formula & space group & theory & reflectance (λ = 450 nm) [%] & reflectance (λ = 550 nm) [%] & reflectance (λ = 633 nm) [%] & reflectance (λ = 650 nm) [%] \\
\hline
SrRu2Zn2B & P4/mmm & r2SCAN meta-GGA & 43 & 38 & 36 & 37 \\